Q: What does GGA-PBEsol give for orthorhombic CaH$_4$Pt (100) [Immm] (9.6 Å thick film)?
A: The ionization energy is 5.0 eV.